Simulation summary

With r²SCAN, we obtain for Ir1 O4 Rh1 in Cmmm a volume of 10.5 Å³/atom.

With r²SCAN+rVV10, we obtain for the (112) surface of Tm3As2S3 in I4/mmm a surface energy of 0.92 J/m2.

With HSE, we obtain for As2 Ga1 In1 in I-42d a formation energy of -0.39 eV/atom.

Calculations on Al5 Co1 Y1 in P4/mmm with r²SCAN yield a net magnetic moment of 0.00 μB/atom.

Calculations on CuBS2 in I-42d with r²SCAN+rVV10 yield a formation energy of -0.47 eV/atom.

Calculations on C5 Ti2 V3 in R-3m with r²SCAN yield a bulk modulus of 298 GPa.

Calculations on Bi1 Gd3 O14 Ti4 in P21 with r²SCAN+U yield a formation energy of -3.32 eV/atom.

With r²SCAN, we obtain for the (331) surface of LiNi2Si in Fm-3m (no spin) a work function of 3.76 eV.

Calculations on Ga2 K1 Na1 Sb8 in Pmn21 (temperature: 600, bands: hse06, carriers: electrons, doping: 19) with r²SCAN's bands fitted to HSE06's (with spin-orbit coupling) yield a band gap of the bands used, in HSE06 with spin-orbit coupling of 0.68 eV.

Calculations on Fe8OsBe6Si9 in Cmmm with HSE06 with spin-orbit coupling yield a band gap by HSE06 with spin-orbit coupling of 0.39 eV and an inversion energy by HSE06 (negative if inverted) of 0.76 eV.

With r²SCAN, we obtain for the (102) face of Fe2 Ni1 in I4/mmm a surface energy of 2.27 J/m2.

Calculations on Cu3RuO6 in R-3 with r²SCAN yield a mean absorption of a small sphere in water from 400 to 700 nm of 26.7 μm² per μm³.

With HSEsol, we obtain for Ag3 Ge2 P6 Sn3 in I-43m a formation energy of -0.01 eV/atom.

With r²SCAN, we obtain for Cd1 Mg4 S5 in I4/m a shear modulus of 52 GPa and a Young's modulus of 128 GPa.

With Boltzmann equation in r²SCAN, we obtain for O16 Sn5 Zr3 in Cmmm (temperature: 300) a mean lattice thermal conductivity at 300 K by the Boltzmann equation in r2SCAN of 25.53 W/(m K), a lattice thermal conductivity in r2SCAN at 300 K in the worst direction of 19.6 W/(m K), a ratio of the best direction's lattice thermal conductivity to the worst's at 300 K by the Boltzmann equation in r2SCAN of 1.86 and a mean width of the phonons, as a share of their frequency, at 300 K by the Boltzmann equation in r2SCAN of 1.16 %.

With r²SCAN+U, we obtain for Mo6 O30 Sc1 Sm7 in R-3 a volume of 12.4 Å³/atom.

With r²SCAN, we obtain for Ta3SeS8 in P21/m a least plasma energy over polarisations of 0.53 eV, a ratio of the second-greatest to the greatest of the three principal plasma energies of 0.24, a share of sunlight that a flat surface absorbs of 66 %, a plasmonic quality −ε1/ε2 at 1064 nm of 0.00, a reflectance at 1064 nm of 29 % and a contrast of the reflectance between polarisations at 1064 nm of 13 points.

Calculations on the (100) face of K1 O7 Si2 Ta1 in P4bm with r²SCAN yield a surface energy of 1.40 J/m2.

With r²SCAN+rVV10, we obtain for the (100) face of Cs4 S3 Te3 in P21 a surface energy of 0.25 J/m2.

With G₀W₀@r²SCAN, we obtain for Ge2 Sb2 Te3 in R-3m (start: r²SCAN) a lifetime of electrons at 2 eV by G0W0 of 18.1 fs, an inelastic mean free path of electrons at 2 eV by G0W0 of 11.9 nm, a lifetime of holes at 2 eV by G0W0 of 4.8 fs, an inelastic mean free path of holes at 2 eV by G0W0 of 3.8 nm and an inelastic mean free path of electrons at 5 eV by G0W0 of 1.8 nm.

Calculations on Ba1 Fe2 S3 in Pmc21 with r²SCAN yield a shear modulus of 21 GPa and a Young's modulus of 53 GPa.

Calculations on manganese titanate in R3c with r²SCAN+U yield a bulk modulus of 172 GPa. Measurements on it find a bulk modulus of 158 GPa (LiNbO3 type, MnTiO3 II).

With r²SCAN, we obtain for NaRuO3 in Cmcm a density of 5.20 g/cm³, an energy above competing phases of 37 meV/atom and a cohesive energy of 4.55 eV/atom.

Calculations on the (01-15) surface of SiSF8 in R3m with r²SCAN+rVV10 yield a surface energy of 0.11 J/m2.

Calculations on Mg1 P2 Si5 in P-4m2 with HSE yield a computed band gap of 0.88 eV.

With r²SCAN, we obtain for C3 N3 Ti5 V1 in C2/m a volume of 9.6 Å³/atom.

Calculations on the (113) face of Ba1 Pd3 Sb4 in Cmcm with r²SCAN (remark: perhaps lowered by a distortion) yield a surface energy of 0.48 J/m2.

Calculations on Ga3 In1 S4 in P63/mmc with r²SCAN+rVV10 yield a bulk modulus of 34 GPa.

With r²SCAN, we obtain for PbLaBi3Nb2O11Te in C2/m a bulk modulus of 87 GPa.

Calculations on B2 Be1 S4 in Pc with HSE yield a computed band gap of 3.72 eV.

With r²SCAN, we obtain for Co1 In5 Tb1 in P4/mmm a phonon-limited resistivity at 300 K along the best direction of 10.94 μΩ cm, a ratio of the highest to the lowest resistivity by direction of 1.90, a phonon-limited resistivity at 77 K by Ziman's formula in r2SCAN of 2.44 μΩ cm, a rise of the phonon-limited resistivity with temperature at 300 K in r2SCAN of 0.350 % per K, a Drude lifetime of the electrons at 300 K in r2SCAN of 19.6 fs and a plasma energy in r2SCAN of 4.39 eV.

With r²SCAN+rVV10, we obtain for Br8 Pb1 Tl6 in R-3 a shear modulus of 4 GPa and a Young's modulus of 12 GPa.